Computed values

SevenNet-l3i5 (machine-learned potential) predicts that Na2Ga2GeSn (space group #187) has a lowest optical phonon frequency at Γ (imaginary shown as negative) of -108.9 cm-1.